First-principles data

Calculations on P substituting for Si in a sheet of SiC (4.17% P) with TASK yield an E$_{vac}$ − E$_{CBM}$ of 2.12 eV.